* Au₂YSi₂ (space group I4/mmm): anisotropic Eliashberg theory in r2SCAN superconducting temperature by anisotropic Eliashberg theory in r2SCAN 0.2 K
* Sc₃O₂N (space group Immm): anisotropic Eliashberg theory in r2SCAN superconducting temperature by anisotropic Eliashberg theory in r2SCAN 1.3 K
* Ti4SiN3 (space group P63/mmc): anisotropic Eliashberg theory in r2SCAN superconducting temperature by anisotropic Eliashberg theory in r2SCAN 7.1 K
* In₄AgBa (space group Cmcm): anisotropic Eliashberg theory in r2SCAN superconducting temperature by anisotropic Eliashberg theory in r2SCAN 1.0 K
* AlHf₂Si (space group Amm2): anisotropic Eliashberg theory in r2SCAN superconducting temperature by anisotropic Eliashberg theory in r2SCAN 0.0 K